{"compound": "RuCuBC", "space_group": "Amm2", "system": "(010) surface, 7.0 Å film", "method": "DFT-PBEsol", "DOS near EF (about ±0.2 eV) [states/eV per atom]": 0.728}
{"compound": "Au2Al", "system": "slab cut parallel to the (110) plane, about 9 Å thick", "method": "SCAN", "remark": "doubtful", "DOS near EF (about ±0.2 eV) [states/eV per atom]": 0.234}
{"compound": "PtFe", "system": "slab cut parallel to the (110) plane, about 8 Å thick, with Mn for the outermost Fe", "method": "DFT-PBEsol", "DOS near EF (about ±0.2 eV) [states/eV per atom]": 0.866, "spin polarization near the Fermi level [%]": -28.52, "highest spin magnetic moment among all atomic sites [μB]": 3.904}
{"compound": "NiSi (nickel monosilicide)", "space_group": "Pmmn, no. 59", "system": "(010) slab, 4.9 Å film", "method": "r2SCAN+rVV10", "DOS near EF (about ±0.2 eV) [states/eV per atom]": 0.514}
{"compound": "Au (gold)", "system": "(111) slab, 18.8 Å film", "method": "DFT-PBEsol", "DOS near EF (about ±0.2 eV) [states/eV per atom]": 0.294}
{"compound": "TiO", "space_group": "P-62m", "system": "(10-11) surface, 4.7 Å film", "method": "DFT-PBEsol", "DOS near EF (about ±0.2 eV) [states/eV per atom]": 0.644}
{"compound": "TiN (titanium mononitride)", "system": "(001) slab, 18.9 Å film", "method": "DFT-PBE", "DOS near EF (about ±0.2 eV) [states/eV per atom]": 0.390}
{"compound": "BeOs2Si", "system": "(110) film, about 8 Å thick (on the ordered crystal's own axes)", "method": "DFT-PBE", "DOS near EF (about ±0.2 eV) [states/eV per atom]": 0.717}
{"compound": "MgPdO2", "space_group": "R-3m", "system": "(10-10) surface, 5.3 Å film", "method": "DFT-r2SCAN", "DOS near EF (about ±0.2 eV) [states/eV per atom]": 0.837}
{"compound": "PdAg3", "space_group": "Pnnm", "system": "(100) surface, 10.0 Å film", "method": "DFT-PBE", "DOS near EF (about ±0.2 eV) [states/eV per atom]": 0.349}
{"compound": "Li2PtSb", "space_group": "F-43m, no. 216", "method": "DFT-PBEsol", "DOS near EF (about ±0.2 eV) [states/eV per atom]": 0.316, "mean Fermi speed [10⁵ m/s]": 8.046}
{"compound": "(11-20) Ag2Cu2Al surface", "space_group": "R3m, no. 160", "system": "4.2 Å film", "method": "DFT-PBEsol", "remark": "doubtful", "DOS near EF (about ±0.2 eV) [states/eV per atom]": 0.426}
{"compound": "TiGe2", "system": "(001) film, about 11 Å thick, with Mo for the outermost Ti", "method": "DFT-PBE", "DOS near EF (about ±0.2 eV) [states/eV per atom]": 0.734}
{"compound": "(10-10) HfTi2N3 surface", "space_group": "P-3m1, no. 164", "system": "5.3 Å film", "method": "SCAN", "remark": "doubtful: the average over energy may be far from the value at the Fermi level itself, and can even change the other way", "DOS near EF (about ±0.2 eV) [states/eV per atom]": 0.382}
{"compound": "(110) NaCl-type scandium phosphide surface", "system": "11.3 Å film", "method": "DFT-PBEsol", "DOS near EF (about ±0.2 eV) [states/eV per atom]": 0.243}
{"compound": "hcp Y", "space_group": "P63/mmc", "system": "(10-10) surface, 18.7 Å film", "method": "DFT-r2SCAN", "DOS near EF (about ±0.2 eV) [states/eV per atom]": 1.798}
{"compound": "(11-20) In2Bi surface", "space_group": "P63/mmc, no. 194", "system": "5.4 Å film", "method": "DFT-PBEsol", "DOS near EF (about ±0.2 eV) [states/eV per atom]": 0.396}
{"compound": "(101) CoNiSi4 surface", "space_group": "P4/mmm, no. 123", "system": "6.2 Å film", "method": "DFT-PBE", "remark": "doubtful", "DOS near EF (about ±0.2 eV) [states/eV per atom]": 0.228}
{"compound": "W", "system": "(111) film, about 7 Å thick, with Nb for the outermost W", "method": "DFT (LDA)", "remark": "doubtful", "DOS near EF (about ±0.2 eV) [states/eV per atom]": 0.658}
{"compound": "(11-20) ZrTaCN surface", "space_group": "R3m, no. 160", "system": "6.4 Å film", "method": "DFT-PBE", "DOS near EF (about ±0.2 eV) [states/eV per atom]": 0.435}
{"compound": "ordered Zr0.5Ti0.5Cu", "space_group": "P4/mmm, no. 123", "method": "DFT-PBE", "DOS near EF (about ±0.2 eV) [states/eV per atom]": 1.214, "mean Fermi speed [10⁵ m/s]": 2.316, "spin polarization near the Fermi level [%]": 5.35, "highest spin magnetic moment among all atomic sites [μB]": 0.365}
{"compound": "B33 ZrNi", "space_group": "Cmcm, no. 63", "method": "DFT-PBE", "DOS near EF (about ±0.2 eV) [states/eV per atom]": 0.699, "mean Fermi speed [10⁵ m/s]": 3.110}
{"compound": "(100) TiAu2 surface", "space_group": "I4/mmm, no. 139", "system": "8.5 Å film", "method": "DFT-PBE", "DOS near EF (about ±0.2 eV) [states/eV per atom]": 0.840, "spin polarization near the Fermi level [%]": 33.94, "highest spin magnetic moment among all atomic sites [μB]": 0.945}
{"compound": "Nb2W3Mo2", "space_group": "C2/m, no. 12", "method": "DFT-r2SCAN", "DOS near EF (about ±0.2 eV) [states/eV per atom]": 0.424}
{"compound": "(11-20) Li4Mg2AuGa surface", "space_group": "R3m, no. 160", "system": "4.6 Å film", "method": "DFT-PBE", "remark": "doubtful", "DOS near EF (about ±0.2 eV) [states/eV per atom]": 0.307}
{"compound": "(100) TiMoSi2 surface", "space_group": "Imm2, no. 44", "system": "9.2 Å film", "method": "DFT (LDA)", "DOS near EF (about ±0.2 eV) [states/eV per atom]": 0.548}
{"compound": "LuLaTe6", "space_group": "Amm2", "system": "sheet, 1 layer", "method": "optB88-vdW", "DOS near EF (about ±0.2 eV) [states/eV per atom]": 0.230}
{"compound": "L10 MnGa", "space_group": "P4/mmm", "method": "PW91", "DOS near EF (about ±0.2 eV) [states/eV per atom]": 0.451, "mean Fermi speed [10⁵ m/s]": 5.231, "spin polarization near the Fermi level [%]": -26.87, "highest spin magnetic moment among all atomic sites [μB]": 2.335}
{"compound": "Hf2ZrCN2", "space_group": "I4/mmm", "system": "(001) surface, 20.8 Å film", "method": "PBE+rVV10L", "DOS near EF (about ±0.2 eV) [states/eV per atom]": 0.244}
{"compound": "(001) V2NbTa2C5 surface", "space_group": "Immm, no. 71", "system": "15.3 Å film", "method": "DFT-r2SCAN", "DOS near EF (about ±0.2 eV) [states/eV per atom]": 0.510}
{"compound": "NiSi2 (nickel disilicide)", "space_group": "Fm-3m, no. 225", "system": "(111) slab, 9.4 Å film", "method": "WC", "DOS near EF (about ±0.2 eV) [states/eV per atom]": 0.362}
{"compound": "NiAl2", "space_group": "Immm", "system": "(001) surface, 16.0 Å film", "method": "DFT (LDA)", "DOS near EF (about ±0.2 eV) [states/eV per atom]": 0.454}